Simulation summary

r2SCAN gives Ba2AgAu [Amm2] a magnetization M of 0.0 μB per atom.